DFT results

| Crystal | Space group | Theory | Result |
|---|---|---|---|
| Mg<sub>3</sub>NiRu<sub>2</sub>Sn<sub>3</sub> | P-62m | r²SCAN | bulk resistivity times mean free path along the axis where the product is largest 21.2 ×10⁻¹⁶ Ω m² |
| Ag<sub>4</sub>Au<sub>4</sub>In | I4/mmm | r²SCAN | bulk resistivity times mean free path along the axis where the product is largest 10.7 ×10⁻¹⁶ Ω m² |
| YHf<sub>2</sub>Cu<sub>6</sub> | P6/mmm | r²SCAN | bulk resistivity times mean free path along the axis where the product is largest 12.4 ×10⁻¹⁶ Ω m² |
| Sc<sub>4</sub>GeSiC<sub>2</sub> | P-6m2 | r²SCAN | bulk resistivity times mean free path along the axis where the product is largest 539 ×10⁻¹⁶ Ω m² |
| ScV<sub>2</sub>Ru<sub>3</sub> | P4/mmm | r²SCAN | bulk resistivity times mean free path along the axis where the product is largest 34.6 ×10⁻¹⁶ Ω m²; current spin polarization 5 % |
| Sc<sub>4</sub>P<sub>3</sub> | R-3m | r²SCAN | bulk resistivity times mean free path along the axis where the product is largest 198 ×10⁻¹⁶ Ω m² |
| Sr2NiIrGa4 | Amm2 | r²SCAN | bulk resistivity times mean free path along the axis where the product is largest 27.5 ×10⁻¹⁶ Ω m² |
| MgAu<sub>6</sub>Sb | P4/mmm | r²SCAN | bulk resistivity times mean free path along the axis where the product is largest 16.7 ×10⁻¹⁶ Ω m² |
| Sr<sub>2</sub>NiRh<sub>3</sub>Sb<sub>4</sub> | P-4m2 | r²SCAN | bulk resistivity times mean free path along the axis where the product is largest 39.5 ×10⁻¹⁶ Ω m² |
| Rh3Pt3Sn2 | Pmmm | r²SCAN | bulk resistivity times mean free path along the axis where the product is largest 14.7 ×10⁻¹⁶ Ω m² |
| Ti6Ir5Cu | Cmmm | r²SCAN | bulk resistivity times mean free path along the axis where the product is largest 14.0 ×10⁻¹⁶ Ω m² |
| Hf<sub>4</sub>RhGa | I422 | r²SCAN | bulk resistivity times mean free path along the axis where the product is largest 58.8 ×10⁻¹⁶ Ω m² |
| ScZrS3 | P21/m | r²SCAN | bulk resistivity times mean free path along the axis where the product is largest 94.0 ×10⁻¹⁶ Ω m² |
| Y2ScCu6 | P6/mmm | r²SCAN | bulk resistivity times mean free path along the axis where the product is largest 13.6 ×10⁻¹⁶ Ω m² |
| Pd8GeAs2 | C2/m | r²SCAN | bulk resistivity times mean free path along the axis where the product is largest 21.1 ×10⁻¹⁶ Ω m² |
| Ti<sub>3</sub>Nb | P6<sub>3</sub>/mmc | r²SCAN | bulk resistivity times mean free path along the axis where the product is largest 8.99 ×10⁻¹⁶ Ω m² |
| BaRu<sub>2</sub>C<sub>2</sub> | Fddd | r²SCAN | bulk resistivity times mean free path along the axis where the product is largest 64.3 ×10⁻¹⁶ Ω m² |
| WNi2Ru | P4/mmm | r²SCAN | bulk resistivity times mean free path along the axis where the product is largest 12.6 ×10⁻¹⁶ Ω m² |
| CaY<sub>2</sub>Cu<sub>3</sub> | P4/mmm | r²SCAN | bulk resistivity times mean free path along the axis where the product is largest 17.0 ×10⁻¹⁶ Ω m² |
| BaAg<sub>2</sub>Zn<sub>3</sub> | Cmcm | r²SCAN | bulk resistivity times mean free path along the axis where the product is largest 18.3 ×10⁻¹⁶ Ω m² |
| Y<sub>3</sub>NiSn<sub>3</sub>Ge<sub>2</sub> | P-62m | r²SCAN | bulk resistivity times mean free path along the axis where the product is largest 29.6 ×10⁻¹⁶ Ω m² |
| Sc2GaAl3 | Fmmm | r²SCAN | bulk resistivity times mean free path along the axis where the product is largest 23.0 ×10⁻¹⁶ Ω m² |
| Mg<sub>2</sub>CuZn | Cmcm | r²SCAN | bulk resistivity times mean free path along the axis where the product is largest 19.4 ×10⁻¹⁶ Ω m² |
| Sr<sub>2</sub>Pd<sub>2</sub>Cu<sub>15</sub> | R-3m | r²SCAN | bulk resistivity times mean free path along the axis where the product is largest 15.6 ×10⁻¹⁶ Ω m² |